First-principles data

Task: estimate the hybrid DFT (HSE06) result for substitutional Fe on the Ga site in InGaZnO4 [P2/m, monoclinic] (Ga and Zn ordered in rows, charge +1, spin 2, about Cs symmetry, nucleus: Fe with 5 O at 1.81 to 1.98 Å, part of the defect and with the most spin) (remark: transition-metal guests' couplings missed their lab check; the orbital term is left out, and may be large).
Answer: ⁵⁷Fe hyperfine principal value of smallest magnitude -13.2 MHz, intermediate-magnitude eigenvalue of the iron-57 hyperfine A-tensor -13.6 MHz, largest-magnitude principal component of A(⁵⁷Fe) -24.1 MHz and core contribution to A_iso(⁵⁷Fe) -30.2 MHz

Q: What does hybrid DFT (HSE06) give for substitutional Fe on the Ti site in anatase TiO2 [I41/amd, tetragonal] (charge +2, spin 2, about Cs symmetry, nucleus: Fe with 6 O at 1.78 to 1.90 Å, part of the defect and with the most spin) (remark: transition-metal guests' couplings missed their lab check; a lower, rearranged state exists; the orbital term is left out, and may be large)?
A: The ⁵⁷Fe hyperfine principal value of smallest magnitude is -10.9 MHz, the intermediate-magnitude eigenvalue of the iron-57 hyperfine A-tensor is -12.3 MHz, the largest-magnitude principal component of A(⁵⁷Fe) is -12.7 MHz and the core contribution to A_iso(⁵⁷Fe) is -23.0 MHz.

Task: estimate the hybrid DFT (HSE06) result for an interstitial Fe atom in monoclinic HfO2 (charge +2, spin 2, about Ci symmetry, nucleus: Fe with 4 O at 1.94 to 1.98 Å and 2 Hf at 2.54 Å, part of the defect and with the most spin) (remark: transition-metal guests' couplings missed their lab check; the orbital term is left out, and may be large).
Answer: ⁵⁷Fe hyperfine principal value of smallest magnitude -5.26 MHz, intermediate-magnitude eigenvalue of the iron-57 hyperfine A-tensor -9.11 MHz, largest-magnitude principal component of A(⁵⁷Fe) -23.0 MHz and core contribution to A_iso(⁵⁷Fe) -29.9 MHz

Q: What does hybrid DFT (HSE06) give for an interstitial Fe atom adjacent to substitutional Zn in c-Si (charge -1, spin 3/2, about C3v symmetry, nucleus: Fe with 1 Zn at 2.46 Å and 9 Si at 2.46 to 2.81 Å, part of the defect and with the most spin) (remark: transition-metal guests' couplings missed their lab check; the orbital term is left out, and may be large)?
A: The ⁵⁷Fe hyperfine principal value of smallest magnitude is -7.04 MHz, the intermediate-magnitude eigenvalue of the iron-57 hyperfine A-tensor is -17.5 MHz, the largest-magnitude principal component of A(⁵⁷Fe) is -17.5 MHz and the core contribution to A_iso(⁵⁷Fe) is -30.4 MHz.